DFT results

Q: What does DFT-PBEsol give for Sb substituting for Ge (5-fold site) in Ca2Ir4ZnGe3 (C222) (1 in 9)?
A: The substitution energy is 0.75 eV.